First-principles data

[DFT-PBEsol] Mg3Cd2HgSe6 [P3m1]: harmonic average of the effective mass of holes over crystal directions = 0.270 m_e, shear modulus (VRH average) = 14.31 GPa, VRH Young's modulus = 39.15 GPa, elastic tensor component C11 = 70.61 GPa, elastic tensor component C12 = 42.98 GPa
[DFT-PBEsol] Cd4Zn2S3Se3 [C2/m]: volume = 20 Å^3/atom
[DFT-r2SCAN] Ti3VO8 [C222]: magnetization M = 0.1 μB/atom
[HSEsol] HfMn2Sb2 [I4/mmm]: compression modulus = 53 GPa
[GW (G0W0 from r²SCAN)] Si2H2Cl4 [P2_1/c], on the lattice of Ge2H2Cl4: calculated direct gap Eg,dir = 7.377 eV
[DFT-r2SCAN] MnGeN2 [P63/mmc]: density of states N(E) averaged over approximately EF ± 0.2 eV = 0.269 states/eV per atom, DOS spin polarization near EF = 6.67 %, shear modulus (VRH average) = 121.0 GPa, VRH Young's modulus = 300.1 GPa, elastic tensor component C11 = 291.0 GPa, elastic tensor component C12 = 97.21 GPa
[DFT-PBEsol] CsCl-type UAs: elastic tensor component C12 = 76.37 GPa, elastic tensor component C44 = 22.45 GPa, largest on-site spin moment = 2.171 μ_B, Hill-averaged Poisson ratio = 0.370, vL (polycrystal) = 3.473 km s⁻¹, transverse sound velocity vt of the polycrystalline aggregate = 1.578 km s⁻¹ [experimental value: UAs (NaCl type, Fm-3m): ordered moment = 1.9 μB (for U, type I phase, 63-127 K)]
[DFT-HSE06] BaAl2SnO6 [R-3], on the lattice of BaAl2PbO6: calculated energy band gap = 5.1 eV